Computed values

Q: What does MS0 give for a (100)-oriented monoclinic As₅Ga₆P surface (C2, No. 5) (17.9 Å film) (remark: doubtful: it includes the strain energy of another functional's geometry)?
A: The surface energy γ is 0.71 J m⁻².

Task: estimate the hybrid DFT (HSE06) result for a (112̄0)-oriented rhombohedral CoCu₃Ni surface (R3m, No. 160) (7.4 Å film) (remark: doubtful: it includes the strain energy of another functional's geometry).
Answer: surface energy γ 1.60 J m⁻²

Q: What does HISS give for a (100)-oriented orthorhombic As₂Te₂TiZr surface (Imm2, No. 44) (7.2 Å film) (remark: doubtful: it includes the strain energy of another functional's geometry)?
A: The surface energy γ is 1.12 J m⁻².

Task: estimate the DFT (r2SCAN) result for a (001)-oriented orthorhombic CuPd₃Zn surface (Cmcm, No. 63) (8.1 Å film).
Answer: surface energy γ 1.61 J m⁻²